Simulation summary

Crystal, Symmetry, System, Method, Calculated band-gap energy [eV], experiment
C8H6CrSe4, P-1, -, DFT-HSE06, 2.39, -
YMnC2, Cmcm, spins parallel, DFT-HSE06, 0.00, -
hcp Ni, -, "-3% biaxial strain parallel to (10-10), zero out-of-plane strain", DFT-PBEsol, 0.00, "unstrained Ni (Fm-3m): band gap = 0 eV (a metal, no gap)"
Cs2PbSi, Cmcm, -, DFT-r2SCAN, 0.00, -